Simulation summary

compound & symmetry & theory & E_f [eV per atom] \\
\hline
LaLuO2 & #166 & r2SCAN meta-GGA & -3.1 \\
ZrInBi & I4/mmm & r2SCAN+rVV10 & -0.3 \\
Li2SrThF8 & #82 & r2SCAN meta-GGA & -4.0 \\
Ce(HSO4)3 & #173 & r2SCAN+U & -1.8 \\